First-principles data

Ca2Ni3PtGe4 [P-4m2, no. 115] by r2SCAN -> minimum nickel–germanium bond distance d_min 2.35 Å, minimum platinum–germanium bond distance d_min 2.48 Å, minimum calcium–germanium bond distance d_min 3.11 Å
titanium [P63/mmc, no. 194] by r2SCAN -> shortest Ti–Ti distance 2.89 Å
Rb2Np3IrO12 [P1, no. 1] by r²SCAN+U -> minimum iridium–oxygen bond distance d_min 1.94 Å, minimum neptunium–oxygen bond distance d_min 1.96 Å, minimum rubidium–oxygen bond distance d_min 2.98 Å
Hf6Zn5In [Immm, no. 71] by r2SCAN -> minimum hafnium–zinc bond distance d_min 2.82 Å, minimum hafnium–indium bond distance d_min 2.96 Å
RbK2Hg2Br7 [I4/mmm, no. 139] by r²SCAN+rVV10 -> minimum mercury–bromine bond distance d_min 2.68 Å, minimum potassium–bromine bond distance d_min 3.21 Å, minimum rubidium–bromine bond distance d_min 3.81 Å
CsKMgF4 [I4mm, no. 107] by r2SCAN -> minimum magnesium–fluorine bond distance d_min 1.98 Å, minimum potassium–fluorine bond distance d_min 2.71 Å, minimum cesium–fluorine bond distance d_min 2.90 Å
K2AgNpCl8 [P2/m] by r²SCAN+U -> minimum silver–chlorine bond distance d_min 2.37 Å, minimum neptunium–chlorine bond distance d_min 2.59 Å, minimum potassium–chlorine bond distance d_min 3.06 Å
NdUH2Br4 [P-6m2] by r²SCAN+rVV10 -> minimum neodymium–hydrogen bond distance d_min 2.29 Å, minimum uranium–hydrogen bond distance d_min 2.29 Å, minimum neodymium–bromine bond distance d_min 3.01 Å, minimum uranium–bromine bond distance d_min 3.02 Å
γ′-trinickel aluminide [Pm-3m, no. 221] by r2SCAN -> minimum nickel–aluminum bond distance d_min 2.49 Å, shortest Ni–Ni distance 2.49 Å
Zr2RuPdBi2 [I-42d, no. 122] by r2SCAN -> minimum zirconium–ruthenium bond distance d_min 2.75 Å, minimum ruthenium–bismuth bond distance d_min 2.78 Å, minimum palladium–bismuth bond distance d_min 2.80 Å
Sc3MnGa3Si2 [P-62m, no. 189] by r2SCAN -> minimum gallium–silicon bond distance d_min 2.55 Å, minimum manganese–gallium bond distance d_min 2.58 Å, minimum scandium–manganese bond distance d_min 2.78 Å
Na3Pm2HoSe6 [C2/m, no. 12] by r²SCAN+rVV10 -> minimum holmium–selenium bond distance d_min 2.86 Å, minimum promethium–selenium bond distance d_min 2.93 Å, minimum sodium–selenium bond distance d_min 2.99 Å
Tl8HgS4 [R-3m] by r²SCAN+rVV10 -> minimum thallium–sulfur bond distance d_min 2.85 Å, minimum thallium–mercury bond distance d_min 3.05 Å
MgHfPd3 [Cm, no. 8] by r2SCAN -> minimum magnesium–palladium bond distance d_min 2.64 Å, minimum hafnium–palladium bond distance d_min 2.69 Å
Ca4Sb2Te [I-42d, no. 122] by r²SCAN+rVV10 -> minimum calcium–antimony bond distance d_min 3.12 Å, minimum calcium–tellurium bond distance d_min 3.20 Å
Ba13Sn8Si6P22 [I-42m, no. 121] by r²SCAN+rVV10 -> minimum silicon–phosphorus bond distance d_min 2.23 Å, minimum tin–phosphorus bond distance d_min 2.62 Å, minimum barium–phosphorus bond distance d_min 3.14 Å